Calculated properties

DFT-HSE06 run on CoP2O7 in C2, no. 5, Cl_O (site 1 of 4), sublattice concentration 1/21 finished: computed energy gap between occupied and unoccupied states = 0.464 eV, net spin magnetisation per cell = 14 Bohr magnetons, maximum local spin moment = 3.329 Bohr magnetons
DFT-HSE06 run on MgGeP2 in I-42d, Nb substituting for Ge, 1 in 8 finished: computed energy gap between occupied and unoccupied states = 1.092 eV, net spin magnetisation per cell = 1 Bohr magnetons, maximum local spin moment = 0.653 Bohr magnetons
HISS run on Zn-kapellasite (H6Cu3ZnO6Cl2), Ag_Cu, sublattice concentration 1/6 finished: computed energy gap between occupied and unoccupied states = 3.110 eV, net spin magnetisation per cell = 6 Bohr magnetons, maximum local spin moment = 0.798 Bohr magnetons
r2SCANh run on SbSBr in Pnma, neutral S-on-Sb antisite, 24-atom cell finished: computed energy gap between occupied and unoccupied states = 0.862 eV, net spin magnetisation per cell = 1 Bohr magnetons, maximum local spin moment = 0.301 Bohr magnetons
DFT-r2SCAN run on In2Al5As7 in R3m, Pb substituting for In (site 1 of 2), 1 in 6 finished: computed energy gap between occupied and unoccupied states = 0.000 eV
DFT-HSE06 run on Na2CdPbO4 in P2/m, no. 10, Al_Pb, sublattice concentration 1/4 finished: computed energy gap between occupied and unoccupied states = 0.301 eV, net spin magnetisation per cell = 1 Bohr magnetons, maximum local spin moment = 0.296 Bohr magnetons
rev-vdW-DF2 run on Ge2As2Te5 in P-3m1, no. 164, Pb_Te (next to 3 As), 20% Pb doping finished: computed energy gap between occupied and unoccupied states = 0.000 eV
DFT-HSE06 run on kesterite Cu2ZnSnSe4 in I-4, no. 82, W_Cu (site 1 of 2), sublattice concentration 1/8 finished: computed energy gap between occupied and unoccupied states = 0.000 eV
DFT-HSE06 run on In3Ga5P7As in Cm, no. 8, neutral P_Ga (site 2 of 5), periodic cell with 32 atoms finished: computed energy gap between occupied and unoccupied states = 0.000 eV
HISS run on CoB2O4 in C2/c, no. 15, Ga_Co, 12.5% Ga doping (remark: not the ground state) finished: computed energy gap between occupied and unoccupied states = 1.471 eV, net spin magnetisation per cell = 20 Bohr magnetons, maximum local spin moment = 2.740 Bohr magnetons
DD-RSH-CAM run on CuB4O7 in Cmcm, no. 63, Al_B (site 2 of 2), sublattice concentration 1/16 finished: computed energy gap between occupied and unoccupied states = 8.894 eV, net spin magnetisation per cell = 4 Bohr magnetons, maximum local spin moment = 0.903 Bohr magnetons
TM run on zinc blende CdTe, Pd_Cd, sublattice concentration 1/16 finished: computed energy gap between occupied and unoccupied states = 0.000 eV
DFT-PBEsol run on Cu3PS2Se2 in Pmn2_1, no. 31, I_Se (site 1 of 2), sublattice concentration 1/8 finished: computed energy gap between occupied and unoccupied states = 0.000 eV
HSE12 run on Pb3SnSe4 in Cmmm, no. 65, Bi_Pb (site 2 of 2), 16.7% Bi doping finished: computed energy gap between occupied and unoccupied states = 0.000 eV
HISS run on In3Ga2As4Sb in R3m, no. 160 finished: computed energy gap between occupied and unoccupied states = 0.000 eV
DFT-PBEsol run on Pd2TlSe3 in P-3m1, no. 164, Ir_Pd (6-fold site), sublattice concentration 1/12 finished: computed energy gap between occupied and unoccupied states = 0.000 eV
DFT (LDA) run on ordered Sn0.25Ge0.625Si0.125 in P3m1, no. 156, Sb_Sn (next to 4 Ge), 12.5% Sb doping finished: computed energy gap between occupied and unoccupied states = 0.000 eV
DFT-HSE06 run on Li2SnGeS4 in Cm, Sb substituting for Ge, 1 in 4 finished: computed energy gap between occupied and unoccupied states = 0.856 eV, net spin magnetisation per cell = 1 Bohr magnetons, maximum local spin moment = 0.238 Bohr magnetons
DFT-HSE06 run on Zr3Au2Al in Fd-3m, no. 227 finished: computed energy gap between occupied and unoccupied states = 0.000 eV
DFT-HSE06 run on alpha-Cu3V2O8 in P-1, no. 2, Re_V, sublattice concentration 1/4 finished: computed energy gap between occupied and unoccupied states = 0.352 eV, net spin magnetisation per cell = 4 Bohr magnetons, maximum local spin moment = 0.747 Bohr magnetons
r2SCAN+rVV10 run on NaCdVO4 in Cmcm, P substituting for O (2-fold site), 1 in 16 finished: computed energy gap between occupied and unoccupied states = 0.785 eV
BEEF-vdW run on Ba2Ti13O22 in Cmce, no. 64 finished: computed energy gap between occupied and unoccupied states = 0.000 eV
vdW-DF3-opt2 run on Sr2HgGe in Fm-3m, no. 225 finished: computed energy gap between occupied and unoccupied states = 0.026 eV
DFT (LDA) run on 2H β-GaSe, Au_Ga, sublattice concentration 1/16 finished: computed energy gap between occupied and unoccupied states = 0.000 eV
DD-r2SCANH run on Ga2BP3 in P3m1, no. 156, neutral V_Ga (site 4 of 4), periodic cell with 48 atoms (remark: doubtful: the moment doesn't fit the electron count, so bands are partly filled on this k-mesh) finished: computed energy gap between occupied and unoccupied states = 0.000 eV, net spin magnetisation per cell = 1.999 Bohr magnetons, maximum local spin moment = 0.367 Bohr magnetons
DFT-HSE06 run on kesterite-type Cu2ZnGeTe4, W_Cu (site 2 of 2), sublattice concentration 1/8 (remark: doubtful: the moment doesn't fit the electron count, so bands are partly filled on this k-mesh) finished: computed energy gap between occupied and unoccupied states = 0.000 eV, net spin magnetisation per cell = 1.752 Bohr magnetons, maximum local spin moment = 1.374 Bohr magnetons
DFT-HSE06 run on ordered InP0.5Sb0.5 in Pm, no. 6, neutral V_Sb (site 2 of 3), periodic cell with 24 atoms finished: computed energy gap between occupied and unoccupied states = 0.000 eV
DFT-PBEsol run on In2GaAs3 in P2_1, no. 4, Si_Ga, sublattice concentration 1/4 finished: computed energy gap between occupied and unoccupied states = 0.000 eV
AM05 run on TiMnO4 in P21/c, S substituting for O (next to 1 Mn and 2 Ti), 1 in 24 finished: computed energy gap between occupied and unoccupied states = 0.000 eV
r2SCAN+rVV10 run on Sn3GeSi2N8 in R3m, no. 160, As_N (next to 2 Si and 2 Sn), sublattice concentration 1/16 finished: computed energy gap between occupied and unoccupied states = 0.021 eV
DFT-HSE06 run on Mn3Al9Si in P63/mmc, Mo substituting for Mn, 1 in 6 (remark: doubtful: the moment doesn't fit the electron count, so bands are partly filled on this k-mesh) finished: computed energy gap between occupied and unoccupied states = 0.000 eV, net spin magnetisation per cell = 9.5 Bohr magnetons, maximum local spin moment = 2.645 Bohr magnetons
DFT-PBEsol run on Ca4ZnSn2 in R-3m, no. 166 finished: computed energy gap between occupied and unoccupied states = 0.000 eV